{"formula": "CaCu5-type LaNi5", "sg": "P6/mmm", "xc": "optB86b-vdW", "total magnetic moment per atom [μ_B/atom]": 0.2}
{"formula": "FeNiB", "sg": "Ima2", "case": "(010) slab, 10.0 Å slab", "xc": "r2SCAN meta-GGA", "total magnetic moment per atom [μ_B/atom]": 0.9}
{"formula": "Re2CrMoO12", "case": "sheet", "xc": "DFT (PBE)", "total magnetic moment per atom [μ_B/atom]": 0.1}
{"formula": "VO2", "case": "film, in (100) orientation,, around 9 Å in thickness", "xc": "DFT (PBE)", "total magnetic moment per atom [μ_B/atom]": 0.3}
{"formula": "CoFe", "case": "film, in (110) orientation,, thickness ≈ 8 Å, Ga substituted for the outermost Fe", "xc": "RPBE", "total magnetic moment per atom [μ_B/atom]": 1.3}
{"formula": "CrMnTe2", "sg": "R3m", "case": "(11-20) slab, 6.6 Å slab", "xc": "DFT (PBEsol)", "total magnetic moment per atom [μ_B/atom]": 2.1}
{"formula": "CoCuAl", "case": "(100) film, about 7 Å thick, with In for the outermost Al", "xc": "DFT (PBE)", "total magnetic moment per atom [μ_B/atom]": 0.2}
{"formula": "CoAl", "sg": "R-3m", "case": "(10-10) slab, 4.6 Å slab", "xc": "DFT (PBEsol)", "total magnetic moment per atom [μ_B/atom]": 0.4}
{"formula": "MnP2SnS6", "sg": "C2", "xc": "r2SCAN+rVV10", "total magnetic moment per atom [μ_B/atom]": 0.5}
{"formula": "CoAgAl2", "case": "film, in (110) orientation,, film thickness ~8 Å, plane indexed on the ordered lattice", "xc": "DFT (PBE)", "total magnetic moment per atom [μ_B/atom]": 0.0}
{"formula": "Fe2Ni", "sg": "P-3m1", "case": "(10-11) slab, 7.9 Å slab", "xc": "DFT (PBE)", "total magnetic moment per atom [μ_B/atom]": 2.0}
{"formula": "Mn3Sn", "sg": "P63/mmc", "case": "(0001) slab, 4.2 Å slab", "xc": "DFT (PBEsol)", "total magnetic moment per atom [μ_B/atom]": 2.0}
{"formula": "D03 Fe3Al", "xc": "DFT-LDA", "total magnetic moment per atom [μ_B/atom]": 1.4, "lab value": "saturation moment per atom 1.3 μB"}
{"formula": "MnCrFe8B4Si2", "sg": "I4/m", "xc": "TPSS", "total magnetic moment per atom [μ_B/atom]": 0.9}
{"formula": "Co2Cu", "sg": "I4/mmm", "xc": "DFT (PBE)", "total magnetic moment per atom [μ_B/atom]": 1.1}
{"formula": "MgMn6Sn3Ge3", "sg": "P-6m2", "xc": "DFT-LDA", "total magnetic moment per atom [μ_B/atom]": 1.0}